Calculated properties

Q: What does DFT-LDA give for GaAlSb2 (Pmn21)?
A: The hole mass (harmonic mean over directions) is 0.114 m_e.

Task: estimate the DFT (PBE) result for K2PtBr4 (P4/mmm, No. 123) (+1.6% biaxial strain in the (001) plane) (remark: doubtful).
Answer: hole mass (harmonic mean over directions) 4.383 m_e

Q: What does DFT (PBEsol) give for Cd3Te3O10 (P2_1, No. 4)?
A: The hole mass (harmonic mean over directions) is 2.650 m_e.

Task: estimate the DFT (PBEsol) result for HfGeSi4O12 (C2, No. 5) (remark: doubtful).
Answer: hole mass (harmonic mean over directions) 2.564 m_e

Task: estimate the DFT (PBE) result for InSc5Al2N8 (I-4m2, No. 119).
Answer: hole mass (harmonic mean over directions) 2.288 m_e

Q: What does DFT (PBE) give for Zn2SSe (P3m1, No. 156) (+0.5% biaxial strain in the (0001) plane)?
A: The hole mass (harmonic mean over directions) is 0.320 m_e, the energy relative to the unstrained cell is 0.436 meV/atom and the mean in-plane stress, positive in tension is 0.636 GPa.

Q: What does DFT (PBEsol) give for Cd3MgS2Se2 (Cmm2)?
A: The hole mass (harmonic mean over directions) is 0.312 m_e, the shear modulus (Hill average) is 16.24 GPa, the Young's modulus (Hill average) is 44.38 GPa, the Poisson's ratio (Hill average) is 0.366 and the longitudinal speed of sound in a polycrystal is 4.046 km/s.

Q: What does DFT (PBE) give for Ga3AlP4 (Cm, No. 8) (+3% biaxial strain in the (001) plane, other dimensions held)?
A: The hole mass (harmonic mean over directions) is 0.233 m_e, the energy relative to the unstrained cell is 20.42 meV/atom and the mean in-plane stress, positive in tension is 4.890 GPa.

Q: What does GFN1-xTB (tight binding) give for GeSi2N4 (P2_1/m, No. 11) (+1.6% biaxial strain in the (001) plane)?
A: The hole mass (harmonic mean over directions) is 2.028 m_e, the energy relative to the unstrained cell is 5.540 meV/atom and the mean in-plane stress, positive in tension is 4.666 GPa.

Q: What does optB86b-vdW give for Ge2SiN4 (Cc, No. 9) (-3% biaxial strain in the (010) plane) (remark: doubtful)?
A: The hole mass (harmonic mean over directions) is 1.216 m_e.

Q: What does r2SCAN meta-GGA give for Ge8SSe4Te3 (Pm, No. 6) (+4.5% uniaxial strain along [010])?
A: The hole mass (harmonic mean over directions) is 0.291 m_e.

Task: estimate the rev-vdW-DF2 result for Re2Se4Cl5 (P1) (remark: doubtful).
Answer: hole mass (harmonic mean over directions) 3.155 m_e

Q: What does DFT (PBEsol) give for Na3BN2 (P21/c) (-1.6% biaxial strain in the (100) plane)?
A: The hole mass (harmonic mean over directions) is 2.947 m_e, the energy relative to the unstrained cell is 1.982 meV/atom and the mean in-plane stress, positive in tension is -1.403 GPa.

Q: What does DFT-LDA give for Pb2TiSnO6 (Pmm2) (-1.5% biaxial strain in the (001) plane)?
A: The hole mass (harmonic mean over directions) is 0.505 m_e, the energy relative to the unstrained cell is 2.822 meV/atom and the mean in-plane stress, positive in tension is -1.858 GPa.

Task: estimate the DFT (PBE) result for SrSn2O3 (P2_1/m, No. 11).
Answer: hole mass (harmonic mean over directions) 0.930 m_e

Task: estimate the mBJ result for anatase-type SnO2 (I41/amd) (on the lattice of ZrO2).
Answer: hole mass (harmonic mean over directions) 7.135 m_e

Task: estimate the DFT-LDA result for MgCdHgSe3 (P3m1, No. 156).
Answer: hole mass (harmonic mean over directions) 0.102 m_e, shear modulus (Hill average) 13.13 GPa, Young's modulus (Hill average) 36.54 GPa, elastic constant C11 81.75 GPa and elastic constant C12 49.63 GPa

Q: What does r2SCAN meta-GGA give for BeZn3S4 (P3m1, No. 156) (-1% biaxial strain in the (11-20) plane)?
A: The hole mass (harmonic mean over directions) is 0.569 m_e, the energy relative to the unstrained cell is 1.929 meV/atom and the mean in-plane stress, positive in tension is -1.591 GPa.

Q: What does r2SCAN+rVV10 give for W3MoSe8 (P-6m2, No. 187)?
A: The hole mass (harmonic mean over directions) is 0.893 m_e, the shear modulus (Hill average) is 37.06 GPa, the Young's modulus (Hill average) is 89.56 GPa, the elastic constant C11 is 198.7 GPa and the elastic constant C12 is 43.50 GPa.

Task: estimate the DFT (PBEsol) result for a 2D sheet of PbCdBr4 (-0.5% biaxial strain in its plane).
Answer: hole mass (harmonic mean over directions) 1.083 m_e, energy relative to the unstrained cell 0.312 meV/atom and mean in-plane stress, positive in tension -0.141 N/m

Q: What does DFT-LDA give for a sheet of SbNbC2 (+2.4% uniaxial strain in its plane, at right angles to a shortest lattice vector, other dimensions held)?
A: The hole mass (harmonic mean over directions) is 0.690 m_e.

Q: What does DFT (PBEsol) give for MgZn3O4 (Cm, No. 8)?
A: The hole mass (harmonic mean over directions) is 0.625 m_e.

Q: What does DFT (PBE) give for HfZrGe2O8 (I-4, No. 82) (+2% biaxial strain in the (001) plane, other dimensions held) (remark: doubtful)?
A: The hole mass (harmonic mean over directions) is 4.828 m_e and the energy relative to the unstrained cell is 12.93 meV/atom.

Q: What does PBE+D3(BJ) give for W2Mo2S3Se5 (Cm)?
A: The hole mass (harmonic mean over directions) is 0.822 m_e.

Task: estimate the r2SCAN meta-GGA result for a sheet of WMoTe4.
Answer: hole mass (harmonic mean over directions) 0.491 m_e

Q: What does rev-vdW-DF2 give for Ge2O3H2 (R-3, No. 148)?
A: The hole mass (harmonic mean over directions) is 2.694 m_e.

Q: What does DFT (PBE) give for chalcopyrite NaPN2 (I-42d) (-0.8% biaxial strain in the (001) plane) (remark: doubtful)?
A: The hole mass (harmonic mean over directions) is 1.832 m_e.

Q: What does PBEsol+U give for emplectite CuBiS2?
A: The hole mass (harmonic mean over directions) is 1.270 m_e.

Q: What does DFT (PBEsol) give for Cd2Mg6S5Se3 (P3m1, No. 156)?
A: The hole mass (harmonic mean over directions) is 0.432 m_e.

Q: What does DFT (PBE) give for HfZrO4 (P2_1/m, No. 11) (+2% biaxial strain in the (001) plane, other dimensions held)?
A: The hole mass (harmonic mean over directions) is 1.237 m_e.

Q: What does DFT (PBE) give for LiCuIn2Te4 (I-4, No. 82) (+3% biaxial strain in the (001) plane)?
A: The hole mass (harmonic mean over directions) is 0.204 m_e.

Task: estimate the r2SCAN meta-GGA result for KLaHfTiO6 (F-43m) (remark: doubtful).
Answer: hole mass (harmonic mean over directions) 1.311 m_e